Computed values

PBE run on VSe2, 2D sheet, on the lattice of VS2 finished: ⟨dNN⟩ = 2.465 angstrom, vertical height h between the lowest and highest atoms = 3.288 angstrom, mean distance d_avg of the 3 nearest atoms from the Se site = 2.465 angstrom
r²SCAN run on Al2YLaO6 (space group R32), +3.6% uniaxial strain along [11-20], other dimensions held finished: ⟨dNN⟩ = 2.001 angstrom
PBE run on Zn2TiMnO6 (space group P4/mmm), on the lattice of Cd2TiMnO6 finished: ⟨dNN⟩ = 2.021 angstrom, mean distance d_avg of the 12 nearest atoms from the Zn site = 2.713 angstrom
PBEsol run on Sn2Ge5S7 (space group C2/m), on the lattice of Sn2Ge5Se7 finished: ⟨dNN⟩ = 2.607 angstrom, mean distance d_avg of the 6 nearest atoms from the S site = 2.845 angstrom
PBE run on Sn2LaRbO6 (space group P4/mmm), on the lattice of RbLaTi2O6 finished: ⟨dNN⟩ = 2.128 angstrom, mean distance d_avg of the 6 nearest atoms from the Sn site = 1.995 angstrom
PBE run on InScN2 (space group R-3m), +2.4% uniaxial strain along [1-100], other dimensions held finished: ⟨dNN⟩ = 2.298 angstrom, shortest Sc nearest-neighbour distance = 2.278 angstrom, d_max from Sc to its first coordination shell = 2.306 angstrom
LDA run on PtSn2VS8, 2D sheet, +0.8% biaxial strain in its plane finished: ⟨dNN⟩ = 2.375 angstrom, vertical height h between the lowest and highest atoms = 2.916 angstrom, shortest Pt nearest-neighbour distance = 2.352 angstrom, d_max from Pt to its first coordination shell = 2.372 angstrom
PBEsol run on AlIn3N3As (space group Pm), on the lattice of In3AlN3P finished: ⟨dNN⟩ = 2.097 angstrom, mean distance d_avg of the 4 nearest atoms from the As site = 2.486 angstrom
PBEsol run on InAl3C3 (space group P-6m2), on the lattice of InGa3C3 finished: ⟨dNN⟩ = 2.026 angstrom, mean first-shell distance at the Al site = 2.046 angstrom
r²SCAN run on SnCdO3 (space group R32), on the lattice of ZnSnO3 finished: ⟨dNN⟩ = 2.033 angstrom, mean distance d_avg of the 6 nearest atoms from the Cd site = 2.211 angstrom
r²SCAN run on InGaN2 (space group P3m1), on the lattice of InScN2 finished: ⟨dNN⟩ = 2.057 angstrom, mean distance d_avg of the 4 nearest atoms from the Ga site = 2.088 angstrom
LDA run on LiFeS2 (space group P-3m1), +3.6% shear strain between [0001] and [1-100] finished: ⟨dNN⟩ = 2.297 angstrom, shortest Fe nearest-neighbour distance = 2.238 angstrom, d_max from Fe to its first coordination shell = 2.256 angstrom